compound	symmetry	system	functional	remark	result
MnCrVGe	F-43m, #216	-	GGA-PBEsol	doubtful	near-Fermi-level density of states (DOS, window half-width ≈ 0.2 eV) 0.808 states/eV per atom; mean Fermi velocity ⟨vF⟩ 2.022 10⁵ m/s; spin polarisation in the vicinity of the Fermi level -69.04 %; Voigt–Reuss–Hill shear modulus 93.63 GPa; Young's modulus E in the Hill approximation 246.3 GPa; C11 303.7 GPa
Al₄TaTi(010) surface	Cmcm, #63	6.1 Å film	SCAN+rVV10	-	near-Fermi-level density of states (DOS, window half-width ≈ 0.2 eV) 0.467 states/eV per atom
Ta₂CSeTe	P3m1, #156	-	MS-B86bl	-	near-Fermi-level density of states (DOS, window half-width ≈ 0.2 eV) 0.191 states/eV per atom
Pd₂ZrSb	P6₃/mmc, #194	-	BEEF-vdW	-	near-Fermi-level density of states (DOS, window half-width ≈ 0.2 eV) 0.622 states/eV per atom
AlPt₅(010) surface	Cmmm, #65	5.8 Å film	r2SCAN+SOC	-	near-Fermi-level density of states (DOS, window half-width ≈ 0.2 eV) 0.831 states/eV per atom
ZnAu₂Mn	-	thin (110)-oriented layer, about 9 Å thick, with Pd for the outermost Au	GGA-PBEsol	-	near-Fermi-level density of states (DOS, window half-width ≈ 0.2 eV) 0.507 states/eV per atom; spin polarisation in the vicinity of the Fermi level -22.64 %; maximum spin magnetic moment on a single atom 4.156 μ_B
ScPt2Zn	P63/mmc	(11-20) surface, 10.6 Å film	MS-B86bl	-	near-Fermi-level density of states (DOS, window half-width ≈ 0.2 eV) 0.467 states/eV per atom
Cu2SnTe3	Imm2	(010) surface, 19.3 Å film	r2SCAN+SOC	-	near-Fermi-level density of states (DOS, window half-width ≈ 0.2 eV) 0.084 states/eV per atom
Al₂Ni₂Co(001) surface	I4/mmm, #139	14.4 Å film	LDA	-	near-Fermi-level density of states (DOS, window half-width ≈ 0.2 eV) 0.589 states/eV per atom
ZnIr₂Zr(110) surface	Fm-3m, #225	8.9 Å film	HSE12+SOC	-	near-Fermi-level density of states (DOS, window half-width ≈ 0.2 eV) 0.375 states/eV per atom
Sr2CaZn9	C2/m	(100) surface, 9.0 Å film	r2SCAN+SOC	doubtful	near-Fermi-level density of states (DOS, window half-width ≈ 0.2 eV) 0.508 states/eV per atom
Cu₇Ag	-	thin (100)-oriented layer, about 7 Å thick	LDA	-	near-Fermi-level density of states (DOS, window half-width ≈ 0.2 eV) 0.317 states/eV per atom
Ru3CuAl6	Amm2	(010) surface, 6.5 Å film	GGA-PBEsol	-	near-Fermi-level density of states (DOS, window half-width ≈ 0.2 eV) 0.458 states/eV per atom
CoRh	I4₁/amd, #141	-	HSE	-	near-Fermi-level density of states (DOS, window half-width ≈ 0.2 eV) 0.521 states/eV per atom; spin polarisation in the vicinity of the Fermi level -56.55 %; maximum spin magnetic moment on a single atom 2.266 μ_B
TiTa2Nb2	C2/m	(110) surface, 4.3 Å film	HISS	-	near-Fermi-level density of states (DOS, window half-width ≈ 0.2 eV) 0.934 states/eV per atom
NiLaSiN	P4/nmm, #129	-	LDA	-	near-Fermi-level density of states (DOS, window half-width ≈ 0.2 eV) 0.479 states/eV per atom
AlGa₃Ba(100) surface	I4mm, #107	6.8 Å film	WC	-	near-Fermi-level density of states (DOS, window half-width ≈ 0.2 eV) 0.567 states/eV per atom
Zr2PtGa2	P4/mbm	(100) surface, 9.7 Å film	GGA-PBEsol	-	near-Fermi-level density of states (DOS, window half-width ≈ 0.2 eV) 0.711 states/eV per atom
Al₂Mo₃Ti₃(10-10) surface	R32, #155	10.2 Å film	HISS	-	near-Fermi-level density of states (DOS, window half-width ≈ 0.2 eV) 0.616 states/eV per atom
Nb₂HfGe	Cmcm, #63	-	r2SCAN+SOC	-	near-Fermi-level density of states (DOS, window half-width ≈ 0.2 eV) 0.576 states/eV per atom
Al₃RuSc₂(10-10) surface	P6₃/mmc, #194	4.6 Å film	HSE	-	near-Fermi-level density of states (DOS, window half-width ≈ 0.2 eV) 0.571 states/eV per atom
AlMo₆Ti₂	C2/m, #12	-	r2SCAN+rVV10	-	near-Fermi-level density of states (DOS, window half-width ≈ 0.2 eV) 0.748 states/eV per atom
RuBaP(101) surface	P4/nmm, #129	3.7 Å film	GGA-PBEsol	-	near-Fermi-level density of states (DOS, window half-width ≈ 0.2 eV) 1.119 states/eV per atom
Hf4Ru5Sn	P4/mmm	(110) surface, 9.1 Å film	GGA-PBEsol	doubtful	near-Fermi-level density of states (DOS, window half-width ≈ 0.2 eV) 0.618 states/eV per atom